First-principles data

* ReO₃ (rhenium trioxide) [Cmcm, orthorhombic]: r2SCAN crystal density 7.75 g/cm3, signed distance to the hull of all other phases (positive above) 192 meV/atom, N(EF) 0.25 per eV per atom [expt.: ReO3 (D0_9, Pm-3m): density 7.38 g/cm³]
* HfTa15O35 [P1]: r2SCAN crystal density 8.74 g/cm3, signed distance to the hull of all other phases (positive above) 76 meV/atom, energy of cohesion 7.37 eV per atom, N(EF) 0.11 per eV per atom
* Y₂AsTe [R3̄m, rhombohedral]: r2SCAN crystal density 5.85 g/cm3, energy of cohesion 5.10 eV per atom, N(EF) 0.385 per eV per atom
* Ho₂CuSn₂Sb₂ [Amm2, orthorhombic], spin-unpolarized: r2SCAN+rVV10 crystal density 8.46 g/cm3, N(EF) 0.307 per eV per atom
* ordered Zr₀.₅Ti₀.₅Tc [Fm3̄m, cubic]: r2SCAN crystal density 8.61 g/cm3, signed distance to the hull of all other phases (positive above) 31 meV/atom, energy of cohesion 6.16 eV per atom, N(EF) 0.80 per eV per atom
* SrZnO₂ (strontium zinc oxide) [Pnma, orthorhombic]: r2SCAN crystal density 5.59 g/cm3, energy of cohesion 4.56 eV per atom
* La₅Mg₂Be₄Si₆ [Pmmm, orthorhombic]: r2SCAN crystal density 4.45 g/cm3, energy of cohesion 4.48 eV per atom
* Ca₂Pt₂Ge [C2/c, monoclinic]: r2SCAN crystal density 8.57 g/cm3, signed distance to the hull of all other phases (positive above) -24 meV/atom, energy of cohesion 4.91 eV per atom, N(EF) 0.46 per eV per atom
* Cu [Fm-3m]: r2SCAN crystal density 9.22 g/cm3, signed distance to the hull of all other phases (positive above) 0 meV/atom, energy of cohesion 3.89 eV per atom, N(EF) 0.28 per eV per atom [expt.: density 8.96 g/cm³ (fc cubic, 293 K), cohesive energy 3.51 eV per atom (0 K)]
* TiTaB₄ [P6/mmm, hexagonal]: r2SCAN crystal density 8.56 g/cm3, signed distance to the hull of all other phases (positive above) 11 meV/atom, energy of cohesion 7.16 eV per atom, N(EF) 0.22 per eV per atom
* TaSeS [P-3m1]: r2SCAN+rVV10 crystal density 7.77 g/cm3, energy of cohesion 5.75 eV per atom, N(EF) 0.541 per eV per atom
* LiSbS2 [C2/c]: r2SCAN crystal density 3.71 g/cm3, signed distance to the hull of all other phases (positive above) 15 meV/atom, energy of cohesion 3.28 eV per atom